First-principles data

formula; symmetry; functional; result
CaCu₃Ga₂; Cmmm; DFT-PBEsol; formation energy per atom -0.3 eV atom⁻¹
Pb₂PaO₄Cl; P4/mmm; DFT-r2SCAN; static dielectric constant ε0 29